Simulation summary

Q: What does r2SCAN + T-matrix and Boltzmann transport give for Ce(C) in diamond (carbon) (+2 charge state, 1 × 10²⁰ defects per cm³, excluding phonon scattering by free carriers) (remark: this method missed its lab check on dopants that give free carriers)?
A: The lattice thermal conductivity at 300 K with defect scattering from the mass difference only is 512 W m⁻¹ K⁻¹ and the phonon thermal conductivity at 300 K with defect-induced force-constant changes but no mass difference is 751 W m⁻¹ K⁻¹.

Task: estimate the ωB97M-V//r2SCAN+rVV10 result for GeH₄ adsorbed on the clean, buckled-dimer Si(100)-p(2×2) surface (coverage 0.85 per nm², reacted: split into GeH3 (on Si) and H (on Si), 1 Ge-H bond opened) (remark: the same calculation in r2SCAN+rVV10 missed its lab check; other products may be lower).
Answer: ΔE_ads, reactive, from the gas phase (exothermic < 0) -2.01 eV

Task: estimate the PW6B95-D3(BJ)//ωB97X-D3(BJ) result for the post-reaction complex for the gas-phase ligand metathesis SiF₄ + Al(CH₃)₃ → SiF₃CH₃ + Al(CH₃)₂F (multiplicity: singlet) (remark: not checked against measurements).
Answer: H(298 K) − ΣH(free reactants, 298 K) -116.3 kJ mol⁻¹

Q: What does DD-PBE0 give for F on O's site in amorphous In-Zn oxide (In:Zn = 1:3) (at an O site originally bonded to Zn at 1.93 Å, Zn at 2.02 Å, Zn at 2.03 Å, In at 2.11 Å) (remark: a learned potential made the glass; not checked against measurements; one site in one model)?
A: The transition level ε(+/−) measured down from the CBM is -0.48 eV.